According to HSE06+D3(BJ), Nb2ReS4Se2 (P3m1) has a density of states within about 0.2 eV of the Fermi energy of 0.402 states/eV per atom and a maximum atom-resolved spin moment of 0.825 μB.
At the HLE16 level, Ga2SiSe (I-42d) shows an electron effective mass m* of 0.11 m_e.